DFT results

Q: What does RPBE give for Re (#194) ([2-1-10] tensile deformation with full transverse and shear relaxation) (remark: the same calculation in r2SCAN missed its lab check; in r2SCAN the structure is unstable, or nearly so, even before it's strained; the structure may change to another form before the highest stress; earlier instabilities weren't tested)?
A: The ideal strength in tension (first peak of the true stress vs. strain curve) is 20.8 GPa.

Q: What does rev-vdW-DF2 give for RuCp2 adsorbed on bare C54-TiSi2(001) (coverage 0.64 per nm², intact) (remark: not checked against measurements; partly dissociated, with a bond stretched by over 18%; the thin slab distorts; the surface is metastable, as it has a lower form; a bond of the surface opens)?
A: The adsorption energy E_ads (negative = exothermic) is -2.52 eV.

Task: estimate the RPBE + transition-state theory with a kT/h prefactor result for a dangling bond on a twofold-coordinated N atom (two Si neighbors) close to the SiO2/Si3N4 interface (2.8 Å into the amorphous Si3N4 from interface 2, total charge 0, reaction: N-H → bare N + H on a nearby anion) (remark: one path at one site in one model; no saddle lies above both ends; not checked against measurements).
Answer: log10(kf/s⁻¹) with zero-point energy correction at 125 °C -1.8 and log10(kf/s⁻¹) with zero-point energy correction at 400 °C 4.5

Task: estimate the HSE06 on r2SCAN geometries result for an O atom (bonded to 2 In and 1 Ga; 2.73 Å from the defect) at an O vacancy with one H 4.4 Å away (charge +1; as H on metal; the missing O was bonded to 1 In and 2 Ga; the metals nearest to the vacant site are Ga at 2.1 Å, Ga at 2.5 Å, In at 2.7 Å, In at 3.1 Å and Ga at 3.2 Å) in amorphous In-Ga mixed oxide with a molar In-to-Ga ratio of 2:1 (remark: such values missed their lab check; a learned potential made the glass).
Answer: electric quadrupole coupling constant C_Q of the O-17 nucleus 5.27 MHz

Task: estimate the ωB97X-D3(BJ) result for the product complex of the gas-phase protolysis Co(EtCp)2 + CH3OH → Co(CH3O)(EtCp) + EtCpH (doublet; EtCpH: 1-ethylcyclopentadiene).
Answer: entropy difference ΔS vs. free reactants (298 K, 1 bar) -163.8 J/(mol K), Hirshfeld partial charge summed over the first reactant's atoms 0.22 e and net spin population on the first reactant fragment 0.92

Q: What does harmonic transition-state theory on RPBE//rev-vdW-DF2 give for the surface reaction HCOOH_ads → CHOH_ads + O_ads on Mo(110) with 7.1 × 10¹⁴ cm⁻² of preadsorbed CO (slab cell with a surface area of 1.12 nm²) (remark: the barrier may be far too high, as the top wasn't joined to the reactant; any barrier to entering the layer is left out; no saddle, as the path falls straight to the products)?
A: The log10 of the reactive sticking coefficient at 300 °C, neglecting site blocking by the layer is -3.5.

Task: estimate the r²SCAN result for the zinc–vacancy pair in Si (spin-polarized, total moment 0 μB at charge state 0 and 1 μB at charge state -1) (remark: it has rearranged away from the named sites; from an extrapolated curve; such values missed their lab check).
Answer: E(q = -1, Req of q = 0) − E(q = -1, Req of q = -1) 0.02 eV and S (q = -1, from the q = 0 geometry) 0.74

Q: What does r2SCAN ΔSCF give for a Zn atom (with a share of the trapped electrons; neighbours O at 1.94, 1.95 and 2.01 Å; nearest metal In at 2.56 Å; 3.58 Å from the defect) at interstitial H (charge -1; as a hydroxyl; nearest metals Zn at 2.3 Å, Zn at 2.4 Å, Ga at 2.6 Å, Zn at 2.6 Å and In at 3.0 Å) in amorphous In-Ga-Zn oxide (In:Ga:Zn = 1:3:6) (remark: not checked against measurements; a learned potential made the glass; metals trap two of the electrons, and in HSE06 such forms are almost never as stable as charge +1; includes a lasting rearrangement of the glass; without the cell's charged background, about 0.2 eV higher per unit of positive charge)?
A: The ΔBE(Zn 2p) relative to the Zn mean in the defect-free film is -0.30 eV.